- gas-phase oxidative addition of NH$_{3}$ to Ru(C$_{6}$H$_{6}$) to form RuH(C$_{6}$H$_{6}$)(NH$_{2}$): ωB97X-D3(BJ) (ωB97X-V for some structures) activation entropy at 298 K and 1 bar (from separated reactants, singlet path) -144.6 J/(mol K), zero-point contribution to the activation enthalpy (from separated reactants, singlet path) -1.1 kJ/mol
- interstitial H near the interface of amorphous HfO2 on amorphous In2O3, 0.5 Å into the amorphous HfO2 from interface 2, bonded to 1 O at charge +1, bonded to 2 In at charge -1, Fermi level at the VBM of amorphous In2O3, against H2 molecules: DFT-r2SCAN (remark: one site in one model; its depth differs with its charge; not checked against measurements) formation energy (charge +1) -2.01 eV, formation energy (charge -1) 3.23 eV